DFT results

Calculations on a Si vacancy defect near the (001) Si/HfO<sub>2</sub> interface (0.3 Å into the Si from interface 2, the lower (001) face of Si against HfO2, at a site bonded to 2 O + 2 Si) with HSE06 (remark: one site in one model; shallow levels aren't counted; includes a wider rearrangement of the stack) yield a thermodynamically stable charge state with the Fermi level at the Si valence band maximum of 2 e and a stable charge state with the Fermi level at the conduction band minimum of Si of 0.00 e.

With HSE06, we obtain for a Si vacancy defect near the (001) Si/Si<sub>2</sub>N<sub>2</sub>O interface (3.5 Å into the Si from interface 1) (remark: one site in one model; shallow levels aren't counted; a nearby site is lower; a lower state of another sort isn't counted; a broken-symmetry spin state) a thermodynamically stable charge state with the Fermi level at the Si valence band maximum of 1 e and a stable charge state with the Fermi level at the conduction band minimum of Si of -2 e.

Calculations on an N vacancy with added H and F near the interface of Si3N4 on Si(001) (0.1 Å into the Si from interface 1) with HSE06 (remark: one site in one model; shallow levels aren't counted) yield a thermodynamically stable charge state with the Fermi level at the Si valence band maximum of 1 e and a stable charge state with the Fermi level at the conduction band minimum of Si of 0.00 e.

Calculations on a near-interface oxygen interstitial in SiO<sub>2</sub>/Si(001) model 3 (2.4 Å into the amorphous SiO2 from interface 1, bonded to 2 Si at charge 0, bonded to 2 Si at charge -2) with TASK (remark: one site in one model; shallow levels aren't counted; the defect moves or rebonds away from this site; its depth differs with its charge) yield a thermodynamically stable charge state with the Fermi level at the Si valence band maximum of -1 e and a stable charge state with the Fermi level at the conduction band minimum of Si of -2 e.

With r²SCAN, we obtain for H_i near the interfaces of HfO<sub>2</sub> with a SiO<sub>2</sub> interlayer on Si(001) (0.5 Å into the amorphous SiO2 from interface 4, the lower (001) face of Si against SiO2, bonded to 1 O at charge +1, bonded to 1 Si at charge -1) (remark: one site in one model; shallow levels aren't counted; its depth differs with its charge) a thermodynamically stable charge state with the Fermi level at the Si valence band maximum of 1 e and a stable charge state with the Fermi level at the conduction band minimum of Si of -1 e.